First-principles data

amorphous Ga2O3, Ga atom (bonded to 5 O; 3.62 Å from the defect) at interstitial H (charge -1; as H on metal; nearest metals Ga at 1.6 Å, Ga at 2.8 Å, Ga at 2.9 Å, Ga at 3.0 Å and Ga at 3.2 Å) by LAK on r²SCAN geometries (remark: such values missed their lab check; a learned potential made the glass; usually not the lowest form at this charge) -> ⁷¹Ga C_Q -9.8 MHz
4H-SiC(000-1) surface covered with H atoms, reaction SiH2Cl2(g) + H* → SiH2Cl* + HCl(g) (exchange with a surface group; the two bonds swap partners) at a surface C atom, computational cell spanning 0.98 nm^2 by r²SCAN+rVV10 (remark: its k-points omit Γ, so the gap may be too wide) -> slab HOMO energy vs. vacuum before reaction -4.18 eV, E_LUMO of the slab vs. vacuum (before the step) -0.94 eV, energy of the slab's highest occupied state with respect to vacuum after reaction and desorption of any gaseous byproduct -4.84 eV
first transition state in the aqueous cleavage of the Ge-O bond of GeH3-OH by HF with H3O⁺, 3 further explicit waters, etchant at 1 mol/L, its parts already together, associative path; at this point: Ge-F forms and H transfer by ωB97M-V/SMD//B3LYP-D4 -> WBI of the Ge–O bond to the leaving group 0.45, charge of the central Ge in Knizia's intrinsic atomic orbital scheme 0.81 e, IAO charge on the leaving O -0.70 e, Wiberg bond index of the forming Ge–F bond 0.22
coherent rutile TiO2/SnO2 multilayer with periodic (001) stacking, 1 and 3 cation planes in turn, stress-free, space group Cmmm, the ideal rutile cell's axes a ≤ b by DFT-PBEsol (remark: the same calculation in r2SCAN+rVV10 missed its lab check; undoped rutile TiO2 comes out much too soft) -> soft phonon frequency for polarization along a 211 cm⁻¹, b-axis soft-mode frequency 211 cm⁻¹, soft-mode frequency ωs in the c direction 140 cm⁻¹, fractional soft-mode contribution to ε_ion along a 0.27, soft-mode dielectric strength normalised to the sum over all polar phonons (E ∥ b) 0.27, Δε_soft/ε_ion along c 0.13
amorphous In-Ga-Zn oxide (In:Ga:Zn = 4:2:3), O atom (neighbours Ga at 1.82 Å (which has 4 O), In at 2.06 Å (5 O), In at 2.15 Å (5 O)), defect-free, quenched sample 4 by HSE06 ΔSCF on r²SCAN geometries (remark: not checked against measurements; a learned potential made the glass) -> core-electron binding energy shift ΔCEBE of O 1s from the O mean in the defect-free film 0.11 eV
TaN in P-6m2, Cu migration by the vacancy mechanism, on Ta's site, paired with a vacancy of Ta by HSE06 on r²SCAN geometries (remark: not checked against measurements; a hybrid on so coarse a k-mesh is unreliable in a metal; activation energies built on it missed their lab check) -> in-plane migration barrier, (001) plane 3.00 eV
Σ13 (31-40)[0001] symmetric tilt grain boundary in hcp Hf by DFT-PBEsol (remark: the same calculation in r2SCAN missed its lab check; may depend on the cell's size; the boundary is a wide layer) -> σGB (grain boundary energy) 0.722 J/m^2
near-surface O migration away from the bulk at Al-terminated θ-CuAl2(001), oxygen at 1.4 atoms/nm², resurfacing from the most favorable site at most 2.15 Å deep to the most favorable surface site by BEEF-vdW on rescaled rev-vdW-DF2 geometries (remark: not checked against measurements) -> overall electronic energy barrier (w/o ZPVE) 0.87 eV
α-quartz SiO2 in P3221, interstitial Au, charge +1, atom: O with 2 Si at 1.68 to 1.69 Å and 1 Au at 2.07 Å, 2.1 Å from the defect by PBEsol ΔSCF on r²SCAN geometries (remark: such values missed their lab check) -> binding-energy shift of the O 1s photoemission peak from its position in the defect-free material 1.87 eV
gas-phase reaction SiCl2I2 → SiCl2I + I by a collision-limit estimate on ωB97M-V//PBE0-D3(BJ) with Lindemann falloff (remark: not checked against measurements) -> log₁₀ kub (s⁻¹), upper bound at T = 300 °C and p(N2) = 100 Pa -10.3
SH → S + H (gas phase) by B2GP-PLYP-D3(BJ)//ωB97X-D3(BJ) (remark: not checked against measurements) -> bond dissociation energy at 0 K 3.53 eV
bare Ru(0001), reaction Ru(dmbd)(CO)3 → Ru(dmbd)(CO)2* + CO* (Ru(dmbd)(CO)3 = tricarbonyl(2,3-dimethylbutadiene)ruthenium) at a full inhibitor layer of butanal (bound by butanal → C4H7O* + ½ H2; 3.8 per nm²), 1.57 nm² cell by r²SCAN+rVV10 (remark: not checked against measurements; the inhibitors move aside, over an unknown barrier) -> reaction energy with the products still adsorbed, referenced to the separated reactants -0.85 eV
aqueous-phase reaction between HF and SiF2(OH)(SiH3) forming SiF3(OH) and SiH4, 1 mol dm⁻³ in pure water, undissociated forms, no explicit solvent by DLPNO-CCSD(T)/CBS//B3LYP-D4 plus ωB97M-V/SMD solvation (remark: checked against only a few measurements; the continuum hydrates HF too weakly) -> ΔG of reaction (25 °C) -144.6 kJ mol⁻¹
gas-phase dissociative ionization e⁻ + ZnEt(OiPr) → Zn(OiPr)⁺ + C2H5 + 2 e⁻ by PBE0-D3(BJ)//ωB97X-D3(BJ) (remark: not checked against measurements) -> thermodynamic energy threshold E_thr at 0 K 10.86 eV
transition state of the gas-phase ligand exchange SiH3N(CH3)2 + Zn(C2H5)2 → SiH3CH2CH3 + Zn(N(CH3)2)(C2H5), singlet PES by ωB97X-D3(BJ) -> imaginary frequency ν‡ (absolute value) 253 cm⁻¹, internuclear distance R(Si–Zn) of the additional bond between the two reactant fragments 2.59 Å, Mayer bond order (MBO) of the additional Si–Zn bond linking the reactants 0.20, sum of Hirshfeld charges on the atoms of the first reactant -0.10 e
gas-phase dissociative electron attachment e⁻ + Hthd → (CH3)2CC(OH)CHC(O)C(CH3)3⁻ + CH3, parent molecule: 2,2,6,6-tetramethyl-3,5-heptanedione (enol) by ωB97M-V//ωB97X-D3(BJ) (remark: not checked against measurements) -> thermodynamic energy threshold E_thr at 0 K 1.30 eV
clean (010) surface of orthorhombic NiSi (Pnma, b < a and b < c), MoCl5 adsorbed on a full inhibitor layer of aniline (bound by aniline → C6H6N* + H*; 2.7 per nm²), lateral cell area 1.13 nm², under 10 Pa of gas by transition-state theory on optB88-vdW//r²SCAN+rVV10 (remark: not checked against measurements; the slab has a lower form; with estimated vibrations) -> log10(equilibrium coverage) of the molecularly adsorbed species at 400 °C, as a fraction of sites and with reactions neglected 0.0
a-InGaZnO4 obtained at a quenching rate of 270 K ps⁻¹, O atom (of a hydroxyl; neighbours Zn at 2.01 Å (which has 5 O), In at 2.14 Å (5 O); H at 0.979 Å; 0.98 Å from the defect) at an O vacancy holding two H (charge +2; as one H on metal and a hydroxyl; the missing O was bonded to 2 In and 1 Ga; nearest metals Ga at 1.8 Å, In at 2.4 Å, Zn at 2.9 Å, In at 3.0 Å and In at 3.7 Å) by HSE06 ΔSCF on r²SCAN geometries (remark: a learned potential made the glass; without the cell's charged background, about 0.2 eV higher per unit of positive charge) -> core-electron binding energy shift ΔCEBE of O 1s from the O mean in the defect-free film 1.23 eV
second intermediate in the aqueous cleavage of the Si-O bond of Si(OH)3-OAl(OH)2(H2O) (a cluster model of a silicate of Al) by HF, 3 further explicit waters, etchant at 1 mol/L, associative path; at this point: adduct by B3LYP-D4/C-PCM -> Si–O distance to the leaving group 1.610 Å, new Si–F bond length 1.727 Å, bond angle between the newly attached and departing groups 96 deg
gas-phase dissociative ionization e⁻ + SiCl2(NHMe2) → SiCl2⁺ + HNMe2 + 2 e⁻ by CCSD(T)//ωB97X-D3(BJ) (remark: not checked against measurements) -> thermodynamic energy threshold E_thr at 0 K 10.84 eV
L12 ScIr3, structure optimized with r2SCAN by r²SCAN + spin-orbit coupling -> Sharvin conductance per unit area through the (001) plane 1.06 ×10¹⁵ S/m², Sharvin conductance per unit area through the (110) plane 1.07 ×10¹⁵ S/m², Sharvin conductance per unit area through the (111) plane 1.07 ×10¹⁵ S/m²
amorphous In-Ga-Zn oxide (In:Ga:Zn = 2:1:2), Zn atom (bonded to 4 O at 1.92 to 2.06 Å), defect-free, quenched sample 4 by DFT-r2SCAN (remark: such values missed their lab check; a learned potential made the glass; the sign means little, as η is near 1) -> ⁶⁷Zn NMR quadrupolar coupling parameter C_Q 11.9 MHz, quadrupole asymmetry parameter η 0.99
β-silicon nitride, interstitial Mg, q = +2, defect density 1×10²⁰ cm⁻³, without phonon-carrier scattering, orientational average by HSE06 (partly with r²SCAN force constants) + T-matrix and Boltzmann transport (remark: the same calculation in r2SCAN missed its lab check on dopants that give free carriers; the defect's scattering is probably a little low; this method makes the pure crystal's conductivity far too high; rough, as an atom is too loosely held to be harmonic) -> lattice thermal conductivity κL at room temperature with the defect modeled as a massless force-constant perturbation 159 W m⁻¹ K⁻¹
gas-phase formation of H⁻ and InH(OH2) from the loosely held adduct InH2(OH2)⁻ by ωB97M-V//ωB97X-D3(BJ) (remark: not checked against measurements) -> energy of dissociation at 0 K 2.29 eV
SnS-structured monolayer SnTe, εxx = εyy = +2%, geometry optimized from a polar structure by HSE06 on r²SCAN+rVV10 geometries (remark: not checked against measurements) -> computed energy gap 1.27 eV
Ir5 cluster adsorbed on monolayer MoS2, putative global minimum, unreacted with the surface by r²SCAN+rVV10 (remark: this method missed its lab check) -> energy gain per atom on clustering of isolated adatoms (positive if clustering is favorable) 1.52 eV, binding energy of one atom to the rest of the adsorbed cluster, relative to an isolated adatom (positive if bound) 2.35 eV, energy per atom relative to the bulk metal 2.87 eV, cluster binding energy per atom with respect to atoms in vacuum (> 0 if bound) 4.71 eV
bare anatase TiO2(101) slab, ordered monolayer of the carboxylic acid C12H24O2 (R-COOH → RCOO* + H*, R = undecyl, H* on a surface anion), coverage 3.45 molecules nm⁻², 2 per surface cell by rev-vdW-DF2 (remark: this kind of calculation missed its lab check) -> monolayer thickness (top atom of the uncoated surface to top atom of the molecules, excluding H) 10.7 Å
clean Si(001)-(2×1), reaction SiH2Cl2(g) → SiHCl2* + H* (dissociative adsorption) at the two atoms of one dimer (bare Ge and bare Ge), 2.36 nm² simulation cell by r²SCAN+rVV10 -> ZPE contribution to the surface reaction barrier Ea, referenced to the adsorbed reactant -0.05 eV, ZPE(TS) − ZPE(separated reactants) -0.04 eV, ΔE_ZPE of adsorption, prior to reaction 0.01 eV, ZPE contribution to the overall reaction energy, from the separated reactants to the product 0.01 eV
baddeleyite-type hafnium oxide, complex of a C-on-O substitution and an O-site vacancy, ground-state configuration in each charge state by DFT-r2SCAN (remark: not checked against measurements) -> minimum eigenvalue of the elastic dipole tensor P(q = -2), electron chemical potential at the VBM (positive for a defect that expands the host) 1.8 eV, middle of the three eigenvalues of the elastic dipole P, charge state q = -2, Fermi level pinned at the VBM, P > 0 for expansion 6.0 eV, elastic dipole tensor, max. principal value (q = -2, EF at VBM, > 0 for expansion) 14.7 eV
amorphous In-Ga-Zn oxide (In:Ga:Zn = 2:1:1), In atom (bonded to 5 O at 2.09 to 2.20 Å), defect-free, quenched sample 5 by LAK on r²SCAN geometries (remark: such values missed their lab check, which had only other elements; a learned potential made the glass) -> QCC C_Q for In-115 155 MHz
Cu2O in Pn-3m, Sb on Cu's site by r²SCAN with HSE06 band edges (remark: spin-orbit coupling matters here, and is left out; a charge may not be stable) -> (−/0) acceptor level above the valence band 1.75 eV, (−/0) acceptor level below the conduction band 0.28 eV, (2−/−) double acceptor level above the valence band 1.93 eV, (2−/−) double acceptor level below the conduction band 0.11 eV
supported Pd_4 cluster on bare TiN(100), putative global minimum, unreacted with the surface by r²SCAN+rVV10 (remark: this method missed its lab check; the program warned about an electronic state) -> energy gain per atom on clustering of isolated adatoms (positive if clustering is favorable) 0.65 eV, binding energy of one atom to the rest of the adsorbed cluster, relative to an isolated adatom (positive if bound) 1.15 eV